DFT results

W2Mo2S7Te (space group Pm), I_Te, 1 of 4 replaced
functional: r²SCAN+rVV10
calculated widest gap near the Fermi level: 0.752 eV
calculated gap between filled and empty levels: 0.000 eV

PbSnSSe (space group P2_1/m)
functional: HSE06
remark: doubtful: the cell's symmetry or starting geometry may have kept it from a lower structure
calculated widest gap near the Fermi level: 0.909 eV
calculated gap between filled and empty levels: 0.909 eV

HfGeO4 (hafnium germanate) (space group P4/nbm)
functional: HSE06
calculated widest gap near the Fermi level: 5.893 eV
calculated gap between filled and empty levels: 5.893 eV

MgCd2HgS4 (space group I-42m), Be_Mg, 1 of 4 replaced
functional: HSE06
calculated widest gap near the Fermi level: 2.174 eV
calculated gap between filled and empty levels: 2.174 eV

HgZn2SSe2 (space group Imm2)
functional: SOGGA11
calculated widest gap near the Fermi level: 1.179 eV
calculated gap between filled and empty levels: 1.179 eV

Bi2Ge3O9 (space group P6_3/m), P_O (next to 1 Ge), 1 of 18 replaced
functional: HISS
remark: doubtful
calculated widest gap near the Fermi level: 2.292 eV

ZnSiO3 (zinc metasilicate) (space group Pnc2), Ga_Zn, 1 of 8 replaced
functional: HSE06
calculated widest gap near the Fermi level: 3.895 eV
calculated gap between filled and empty levels: 0.000 eV

BaZnSe2 (space group P4_2/m), Sb_Zn, 1 of 8 replaced
functional: HLE16
remark: doubtful
calculated widest gap near the Fermi level: 0.857 eV